* Rb$_2$Pt intermetallic (space group Fm$\bar{3}$m, #225), (211) slab: r²SCAN γ$_{surf}$ 0.3 J/m²
* (111) ordered TiGe$_{0.75}$Si$_{0.25}$O$_4$ surface (space group P$\bar{4}$2m, #111): r²SCAN γ$_{surf}$ 0.9 J/m²
* MgPd$_2$Ag intermetallic (space group I4/mmm, #139), (112) slab: r²SCAN γ$_{surf}$ 1.2 J/m²
* Cu$_9$Zn$_5$ intermetallic (space group R$\bar{3}$m, #166), (0001) slab: r²SCAN γ$_{surf}$ 1.3 J/m²
* Pt$_4$Zn$_3$Ga intermetallic (space group Pmmm, #47), (401) slab: r2SCAN+rVV10 γ$_{surf}$ 1.6 J/m²
* (331) Y$_6$Al$_2$CH surface (space group Fm$\bar{3}$m, #225): r²SCAN γ$_{surf}$ 1.1 J/m²
* Ta2VRh (space group Fm-3m), (110) surface: r²SCAN γ$_{surf}$ 2.6 J/m²
* (101) Ag$_2$AuGe$_2$Si$_3$P$_6$ surface (space group I$\bar{4}$2m, #121): r²SCAN (remark: may be polar) γ$_{surf}$ 1.0 J/m²
* (110) K$_2$HgZn$_2$SiTe$_6$ surface (space group C2/c, #15): r²SCAN γ$_{surf}$ 0.2 J/m²
* (211) TcTeSe surface (space group F$\bar{4}$3m, #216): r2SCAN+rVV10 γ$_{surf}$ 0.9 J/m²
* (010) lithium digermanate surface (space group Imm2, #44): r²SCAN γ$_{surf}$ 0.6 J/m²
* Zr6BeB11 (space group P-62m), (10-11) surface: r²SCAN γ$_{surf}$ 3.3 J/m²
* Mo4ReSi3 (space group I4/mcm), (211) surface: r²SCAN γ$_{surf}$ 2.5 J/m²
* (01$\bar{1}$8) NaTi$_3$W$_2$Fe$_2$Co$_3$As$_6$ surface (space group P3m1, #156), treated as non-magnetic: r²SCAN (remark: may be polar) γ$_{surf}$ 1.7 J/m²
* ZnSi2S (space group R3m), (01-15) surface: r2SCAN+rVV10 (remark: may be polar) γ$_{surf}$ 1.3 J/m²
* Rb2BaPb2UO9 (space group P-3m1), (10-11) surface: r²SCAN γ$_{surf}$ 0.9 J/m²
* WOF4 (space group I4/m), (310) surface: r2SCAN+U+rVV10 γ$_{surf}$ 0.1 J/m²
* Lu2Sc2SiBiTe2 (space group R-3m), (01-15) surface: r²SCAN γ$_{surf}$ 0.8 J/m²
* ZrWCo (space group Imma), (011) surface: r²SCAN γ$_{surf}$ 2.6 J/m²
* Pd$_5$Ag$_3$Au$_4$ intermetallic (space group Pmm2, #25), (100) slab: r²SCAN γ$_{surf}$ 1.4 J/m²
* LiBeP (space group F-43m), (331) surface: r2SCAN+rVV10 γ$_{surf}$ 0.8 J/m²
* yttrium bismuth aluminum oxide (YBiAl$_2$O$_6$) (space group Pmc2$_1$, #26), (100) slab: r²SCAN (remark: may be polar) γ$_{surf}$ 1.7 J/m²
* LiAg$_6$Au intermetallic (space group P4/mmm, #123), (100) slab: r²SCAN γ$_{surf}$ 1.0 J/m²
* (11$\bar{2}$0) CoRu$_3$Sb$_9$Te$_3$ surface (space group R3, #146), treated as non-magnetic: r²SCAN γ$_{surf}$ 0.9 J/m²